Task: estimate the PBEsol result for Cl randomly substituted for N in ZrN (Fm3̄m) (12.0 defects per 100 lattice sites, i.e. 24% of the N sublattice).
Answer: root mean square deviation (RMSD) of atomic positions from the lattice sites 0.24 Å and largest principal strain against the perfect crystal at equal volume (in any cell, uncertain by up to 2 points) 1.3 %

Q: What does transition-state theory on optB88-vdW//r2SCAN+rVV10 give for (dimethylamino)dimethyl(3,3,3-trifluoropropyl)silane adsorbed on a-Al₂O₃ (7.2 OH/nm²) (1.11 nm² supercell) (remark: not checked against measurements; one patch of a glass that a learned potential made; the slab has a lower form)?
A: The molecular desorption activation energy from the local Arrhenius slope at 250 °C is 1.42 eV, the log10 of the first-order rate constant for molecular desorption in s⁻¹ at 150 °C is 4.0, the log10 of the first-order rate constant for molecular desorption in s⁻¹ at 250 °C is 7.3, the log10 of the first-order rate constant for molecular desorption in s⁻¹ at 350 °C is 9.5 and the log10 of the first-order rate constant for molecular desorption in s⁻¹ at 450 °C is 11.1.

Q: What does r2SCAN-D4//ωB97X-D3(BJ) give for the gas-phase dissociative electron attachment e⁻ + SiH2F(NsBu2) → SiH2(NsBu2)⁻ + F (remark: not checked against measurements)?
A: The thermodynamic threshold (T = 0 K) is 5.45 eV.

Task: estimate the transition-state theory on ωB97M(2)//PBE0-D3(BJ) result for the gas-phase reaction HfCp(NMe2)3 + NH3 → Hf(NH2)(NMe2)3 + CpH (remark: not checked against measurements; the barrier from the reactants' complex may be much higher).
Answer: log10 of the pseudo-first-order rate constant in s⁻¹ at 100 Pa of co-reactant and 200 °C -12.9, log10 of the pseudo-first-order rate constant in s⁻¹ at 100 Pa of co-reactant and 300 °C -10.2 and log10 of the pseudo-first-order rate constant in s⁻¹ at 100 Pa of co-reactant and 400 °C -8.4